DFT results

With PBEsol, we obtain for Co on Al's site in B2 RuAl (Pm-3m) (remark: not checked against measurements) a principal value of the isotropic elastic dipole tensor, P (positive = expansive) of -3.1 eV. Calculations on interstitial Be in C (Fd-3m) (in the lowest form on its migration path) with HSE06 (remark: the same calculation in r2SCAN missed its lab check) yield a principal value of the isotropic elastic dipole tensor, P, for q = +2 and EF = E_VBM (positive = expansive) of 17.8 eV. With DD-r²SCAN, we obtain for the point defect Ru_i in Si (ground-state structure at each charge state q) an elastic dipole P at charge 0, with Pij = P δij (positive for expansion of the host) of 1.6 eV. With PBEsol, we obtain for the point defect H_i in Al (in the lowest-energy configuration along its migration path) (remark: a rival form or path lies close; this method missed its lab check) a principal value of the isotropic elastic dipole tensor, P (positive = expansive) of 2.2 eV. Calculations on the point defect Ta_Ni in beta-AlNi with r2SCAN (remark: not checked against measurements) yield a principal value of the isotropic elastic dipole tensor, P (positive = expansive) of 13.5 eV. With r2SCAN, we obtain for the point defect Al_Cu in Cu (remark: the same calculation in PBEsol missed its lab check) a principal value of the isotropic elastic dipole tensor, P (positive = expansive) of 2.7 eV.